Task: estimate the HSE06 result for Zr4Ga2CN [P-3m1].
Answer: calculated electronic band gap 0.00 eV

Q: What does PBEsol give for SrLaSi₄ [#119]?
A: The incompressibility is 70 GPa.

Q: What does SCAN+rVV10 give for ordered HgS₀.₅Te₀.₅ [#115] (+3% biaxial strain in the (001) plane, other dimensions held)?
A: The calculated electronic band gap is 0.00 eV.

Task: estimate the optB88-vdW result for Zn3Al [C2/m] (+2% biaxial strain in the (010) plane).
Answer: N(E) within ~0.2 eV of E_F 0.297 states/eV per atom

Q: What does HSE06 give for ZnVN₂ [#166]?
A: The heat of formation is -0.35 eV/atom.

Q: What does PBEsol give for LaCu₂Ga [#166]?
A: The N(E) within ~0.2 eV of E_F is 0.709 states/eV per atom, the ⟨v_F⟩ is 4.056 10⁵ m/s, the Voigt–Reuss–Hill shear modulus is 30.72 GPa, the polycrystalline Young's modulus (Hill) is 81.97 GPa, the elastic constant C11 is 154.2 GPa and the elastic constant C12 is 61.63 GPa.

Task: estimate the TASK result for BeCd2Te3 [Cmc21] (on the lattice of BeHg2Te3).
Answer: calculated electronic band gap 2.66 eV

Q: What does SevenNet-l3i5 (machine-learned potential) give for SnGeSiO₆ [#149]?
A: The heat of formation is -1.93 eV/atom.

Q: What does HSE06 give for TiTaAlN [P-6m2]?
A: The heat of formation is -1.02 eV/atom.

Q: What does r2SCAN give for B2NP [Pmn21] (-1.5% uniaxial strain along [010])?
A: The strain energy is 3.775 meV/atom and the uniaxial stress (tension positive) is -9.108 GPa.

Task: estimate the r2SCAN result for Na2SiSO6 [R3].
Answer: static relative permittivity 7.6

Task: estimate the HSE06 result for Pb₂MnTeO₆ [#225] (remark: not the ground state).
Answer: calculated electronic band gap 2.48 eV

Task: estimate the HSE12 result for Cs₂TeBr₃Cl₃ [#8].
Answer: aggregate shear-wave velocity V_S 1.126 km/s and Θ_D (elastic) 112.0 K

Q: What does PBEsol give for SrTa₂Si₂C [#123]?
A: The calculated electronic band gap is 0.00 eV.

Task: estimate the PBEsol result for Ga₃BN₂P₂ [#115].
Answer: Voigt–Reuss–Hill shear modulus 91.85 GPa, polycrystalline Young's modulus (Hill) 227.9 GPa, elastic constant C11 289.1 GPa, elastic constant C12 45.75 GPa and elastic constant C13 105.1 GPa

Task: estimate the PBEsol result for Ag₅InSb [#123].
Answer: N(E) within ~0.2 eV of E_F 0.313 states/eV per atom